Ag2W2O7 (space group P-1), (011) surface, ending in Ag over O, from the bulk band edges | DFT-r2SCAN | electron affinity 3.7 eV
Bi2Si3O9 (space group P63/m), (10-10) surface, ending in 2 O over Bi2O2, Si, O, Si, O and 2 O, from the bulk band edges | DFT-r2SCAN | electron affinity 3.5 eV
orthorhombic perovskite PrGaO3, (100) facet, terminated by 2 O over Pr, from the bulk band edges | DFT-HSE06 (remark: 4f levels left out) | electron affinity 2.1 eV
NaGe3P3 (space group Pmc21), (110) surface, ending in P over Na, from the bulk band edges | DFT-HSE06 | electron affinity 3.2 eV